Compound; Symmetry; Theory; Result
monoclinic LaAg₂O₄; C2/c; DFT-r2SCAN; "average Bader volume of Ag 14.7 Å³; average Bader volume of La 17.7 Å³; average Bader volume of O 12.4 Å³"
BaCaSn; Pnma; DFT-r2SCAN; "average Bader volume of Ba 33.5 Å³; average Bader volume of Ca 17.7 Å³; average Bader volume of Sn 63.3 Å³"
tetragonal YFe₄Ga₈; I4/mmm; DFT-r2SCAN; "average Bader volume of Y 15.2 Å³; average Bader volume of Fe 13.1 Å³; average Bader volume of Ga 15.6 Å³"
Ca2Rh3CuGe4; P-4m2; DFT-r2SCAN; "average Bader volume of Ca 13.5 Å³; average Bader volume of Rh 21.5 Å³; average Bader volume of Cu 15.1 Å³; average Bader volume of Ge 18.0 Å³"
rhombohedral Na₄Sc₃UTe₈; R3̄m; r2SCAN+rVV10; "average Bader volume of Na 10.0 Å³; average Bader volume of Sc 12.2 Å³; average Bader volume of U 23.2 Å³; average Bader volume of Te 46.7 Å³"
tetragonal MnRu₂Zn; P4/mmm; DFT-r2SCAN; "average Bader volume of Mn 9.7 Å³; average Bader volume of Ru 16.2 Å³; average Bader volume of Zn 10.9 Å³"
monoclinic Sc₈Pd₂Pt; C2/m; DFT-r2SCAN; "average Bader volume of Sc 14.1 Å³; average Bader volume of Pd 37.9 Å³; average Bader volume of Pt 42.6 Å³"
tetragonal Ir₄PtIn₅; P4/mmm; DFT-r2SCAN; "average Bader volume of Pt 20.6 Å³; average Bader volume of Ir 19.8 Å³; average Bader volume of In 13.9 Å³"
ScPd6Pb; P4/mmm; DFT-r2SCAN; "average Bader volume of Sc 9.9 Å³; average Bader volume of Pd 17.1 Å³; average Bader volume of Pb 17.6 Å³"
RbAgH2Cl4; I222; r2SCAN+rVV10; "average Bader volume of Rb 26.5 Å³; average Bader volume of Ag 23.2 Å³; average Bader volume of H 2.6 Å³; average Bader volume of Cl 30.3 Å³"
monoclinic SrAgScS₃; P2₁/m; DFT-r2SCAN; "average Bader volume of Ag 17.8 Å³; average Bader volume of Sr 18.8 Å³; average Bader volume of Sc 10.3 Å³; average Bader volume of S 28.0 Å³"
Sc2ZrIr; Cmcm; DFT-r2SCAN; "average Bader volume of Sc 13.0 Å³; average Bader volume of Zr 25.7 Å³; average Bader volume of Ir 33.2 Å³"